Task: estimate the r2SCAN result for Ba₂Cu₂O₅ (space group Pbam) (remark: the magnetic order is undecided).
Answer: largest atomic moment 0.12 μB, magnetisation 0.03 T, size of the spin polarisation at Fermi level 59 % and lead of parallel spins over the best other order 4 meV per magnetic atom